Simulation summary

Calculations on the rhombohedral Sr4Pt2Au (0001) surface [R-3m] (film thickness 8.5 Å) with r2SCAN yield a mean nearest-neighbor separation of 3.181 Å, a slab thickness between the outermost nuclei of 6.586 Å and a minimum interatomic distance of 3.137 Å.